r²SCAN+rVV10 run on monoclinic Y4PtAuSe2 (space group #10) finished: absorptive part of the interband relative permittivity at 3 eV = 4.7, absorptive part of the interband relative permittivity at 5 eV = 9.9
DFT-r2SCAN run on tetragonal Mg2ZrPt5 (space group #139) finished: absorptive part of the interband relative permittivity at 3 eV = 21, absorptive part of the interband relative permittivity at 5 eV = 8.1
DFT-r2SCAN run on hexagonal Hf4AuInC2 (space group #187) finished: absorptive part of the interband relative permittivity at 3 eV = 12, absorptive part of the interband relative permittivity at 5 eV = 9.1
DFT-r2SCAN run on monoclinic Zr2VN2 (space group #12) finished: absorptive part of the interband relative permittivity at 0.5 eV = 43, absorptive part of the interband relative permittivity at 0.75 eV = 38, absorptive part of the interband relative permittivity at 1 eV = 38, absorptive part of the interband relative permittivity at 1.25 eV = 29, absorptive part of the interband relative permittivity at 1.5 eV = 21, absorptive part of the interband relative permittivity at 2 eV = 19
DFT-r2SCAN run on MgZr2Sn (space group P4/mmm) finished: absorptive part of the interband relative permittivity at 0.5 eV = 55, absorptive part of the interband relative permittivity at 0.75 eV = 29, absorptive part of the interband relative permittivity at 1 eV = 15, absorptive part of the interband relative permittivity at 1.25 eV = 14, absorptive part of the interband relative permittivity at 1.5 eV = 16, absorptive part of the interband relative permittivity at 2 eV = 14
r²SCAN+rVV10 run on trigonal Ba3Sr2Au4Zn2 (space group #164) finished: absorptive part of the interband relative permittivity at 0.5 eV = 56, absorptive part of the interband relative permittivity at 0.75 eV = 40, absorptive part of the interband relative permittivity at 1 eV = 32, absorptive part of the interband relative permittivity at 1.25 eV = 27, absorptive part of the interband relative permittivity at 1.5 eV = 18, absorptive part of the interband relative permittivity at 2 eV = 8.2
DFT-r2SCAN run on tetragonal Y2MgGa2 (space group #127) finished: absorptive part of the interband relative permittivity at 3 eV = 9.8, absorptive part of the interband relative permittivity at 5 eV = 7.0
DFT-r2SCAN run on hexagonal La2Co2Te (space group #194) finished: absorptive part of the interband relative permittivity at 3 eV = 14, absorptive part of the interband relative permittivity at 5 eV = 7.7
DFT-r2SCAN run on Y2Pt4Ga3Ge (space group P-4m2) finished: absorptive part of the interband relative permittivity at 0.5 eV = 80, absorptive part of the interband relative permittivity at 0.75 eV = 59, absorptive part of the interband relative permittivity at 1 eV = 47, absorptive part of the interband relative permittivity at 1.25 eV = 37, absorptive part of the interband relative permittivity at 1.5 eV = 23, absorptive part of the interband relative permittivity at 2 eV = 17
DFT-r2SCAN run on trigonal La2MgZn3 (space group #164) finished: absorptive part of the interband relative permittivity at 3 eV = 8.6, absorptive part of the interband relative permittivity at 5 eV = 5.8
DFT-r2SCAN run on orthorhombic Ti2AuZn (space group #47) finished: absorptive part of the interband relative permittivity at 3 eV = 12, absorptive part of the interband relative permittivity at 5 eV = 7.3
r²SCAN+rVV10 run on rhombohedral Y3MgIn4Te8 (space group #166) finished: absorptive part of the interband relative permittivity at 3 eV = 15, absorptive part of the interband relative permittivity at 5 eV = 10
DFT-r2SCAN run on Bi5O2S5 (space group C2/m) finished: absorptive part of the interband relative permittivity at 3 eV = 17, absorptive part of the interband relative permittivity at 5 eV = 8.8
DFT-r2SCAN run on CaZnIn5 (space group P4/mmm) finished: absorptive part of the interband relative permittivity at 3 eV = 10, absorptive part of the interband relative permittivity at 5 eV = 2.7
DFT-r2SCAN run on Ca2AgZn5 (space group Cmcm) finished: absorptive part of the interband relative permittivity at 0.5 eV = 107, absorptive part of the interband relative permittivity at 0.75 eV = 76, absorptive part of the interband relative permittivity at 1 eV = 50, absorptive part of the interband relative permittivity at 1.25 eV = 33, absorptive part of the interband relative permittivity at 1.5 eV = 24, absorptive part of the interband relative permittivity at 2 eV = 13
DFT-r2SCAN run on orthorhombic Ti4Mo3Ga (space group #47) finished: absorptive part of the interband relative permittivity at 0.5 eV = 98, absorptive part of the interband relative permittivity at 0.75 eV = 71, absorptive part of the interband relative permittivity at 1 eV = 47, absorptive part of the interband relative permittivity at 1.25 eV = 32, absorptive part of the interband relative permittivity at 1.5 eV = 26, absorptive part of the interband relative permittivity at 2 eV = 28
DFT-r2SCAN run on Cr2IrC (space group P63/mmc) finished: absorptive part of the interband relative permittivity at 0.5 eV = 106, absorptive part of the interband relative permittivity at 0.75 eV = 83, absorptive part of the interband relative permittivity at 1 eV = 61, absorptive part of the interband relative permittivity at 1.25 eV = 47, absorptive part of the interband relative permittivity at 1.5 eV = 43, absorptive part of the interband relative permittivity at 2 eV = 37
DFT-r2SCAN run on monoclinic Sc3NiGa3 (space group #12) finished: absorptive part of the interband relative permittivity at 0.5 eV = 53, absorptive part of the interband relative permittivity at 0.75 eV = 46, absorptive part of the interband relative permittivity at 1 eV = 38, absorptive part of the interband relative permittivity at 1.25 eV = 30, absorptive part of the interband relative permittivity at 1.5 eV = 23, absorptive part of the interband relative permittivity at 2 eV = 15
DFT-r2SCAN run on rhombohedral La2Rh3Cu (space group #166) finished: absorptive part of the interband relative permittivity at 3 eV = 19, absorptive part of the interband relative permittivity at 5 eV = 9.2
DFT-r2SCAN run on tetragonal VSiAs (space group #129) finished: absorptive part of the interband relative permittivity at 3 eV = 24, absorptive part of the interband relative permittivity at 5 eV = 20
DFT-r2SCAN run on cubic Nb6PtAu (space group #200) finished: absorptive part of the interband relative permittivity at 3 eV = 18, absorptive part of the interband relative permittivity at 5 eV = 10
DFT-r2SCAN run on tetragonal Sr2Pt3ZnGe4 (space group #115) finished: absorptive part of the interband relative permittivity at 3 eV = 7.3, absorptive part of the interband relative permittivity at 5 eV = 6.8
DFT-r2SCAN run on tetragonal La2PtAuAl6 (space group #99) finished: absorptive part of the interband relative permittivity at 3 eV = 15, absorptive part of the interband relative permittivity at 5 eV = 8.6
DFT-r2SCAN run on orthorhombic TiAsSe (space group #71) finished: absorptive part of the interband relative permittivity at 3 eV = 24, absorptive part of the interband relative permittivity at 5 eV = 10
DFT-r2SCAN run on cubic ScNiCuSn (space group #216) finished: absorptive part of the interband relative permittivity at 0.5 eV = 21, absorptive part of the interband relative permittivity at 0.75 eV = 21, absorptive part of the interband relative permittivity at 1 eV = 15, absorptive part of the interband relative permittivity at 1.25 eV = 28, absorptive part of the interband relative permittivity at 1.5 eV = 24, absorptive part of the interband relative permittivity at 2 eV = 23
DFT-r2SCAN run on tetragonal V2WSi2 (space group #127) finished: absorptive part of the interband relative permittivity at 0.5 eV = 80, absorptive part of the interband relative permittivity at 0.75 eV = 40, absorptive part of the interband relative permittivity at 1 eV = 42, absorptive part of the interband relative permittivity at 1.25 eV = 33, absorptive part of the interband relative permittivity at 1.5 eV = 22, absorptive part of the interband relative permittivity at 2 eV = 19
DFT-r2SCAN run on tetragonal MgPd2Ga2 (space group #127) finished: absorptive part of the interband relative permittivity at 3 eV = 8.8, absorptive part of the interband relative permittivity at 5 eV = 7.8
DFT-r2SCAN run on NdRh3C (space group Pm-3m) finished: absorptive part of the interband relative permittivity at 3 eV = 17, absorptive part of the interband relative permittivity at 5 eV = 11
DFT-r2SCAN run on CoPd2Pt (space group P4/mmm) finished: absorptive part of the interband relative permittivity at 0.5 eV = 80, absorptive part of the interband relative permittivity at 0.75 eV = 63, absorptive part of the interband relative permittivity at 1 eV = 53, absorptive part of the interband relative permittivity at 1.25 eV = 41, absorptive part of the interband relative permittivity at 1.5 eV = 30, absorptive part of the interband relative permittivity at 2 eV = 22
DFT-r2SCAN run on tetragonal Ca5Sn3 (space group #140) finished: absorptive part of the interband relative permittivity at 3 eV = 9.3, absorptive part of the interband relative permittivity at 5 eV = 5.7
DFT-r2SCAN run on tetragonal Ba4YZn5 (space group #123) finished: absorptive part of the interband relative permittivity at 0.5 eV = 61, absorptive part of the interband relative permittivity at 0.75 eV = 38, absorptive part of the interband relative permittivity at 1 eV = 26, absorptive part of the interband relative permittivity at 1.25 eV = 19, absorptive part of the interband relative permittivity at 1.5 eV = 13, absorptive part of the interband relative permittivity at 2 eV = 11
DFT-r2SCAN run on CrPd3Pt4 (space group I4/mmm) finished: absorptive part of the interband relative permittivity at 0.5 eV = 156, absorptive part of the interband relative permittivity at 0.75 eV = 84, absorptive part of the interband relative permittivity at 1 eV = 55, absorptive part of the interband relative permittivity at 1.25 eV = 45, absorptive part of the interband relative permittivity at 1.5 eV = 35, absorptive part of the interband relative permittivity at 2 eV = 25